First-principles data

DFT (PBE) gives an isolated sheet of cupric oxide (CuO) (on the lattice of SnO) an avg. NN distance rNN of 1.944 Å, a vertical distance between the top and bottom atoms of 0.546 Å and an average Cu-site bond length (4 nearest neighbors) of 1.944 Å. SevenNet-0 (machine-learned potential) gives TiSi4C5 [R3m, No. 160] a formation enthalpy of -0.27 eV/atom.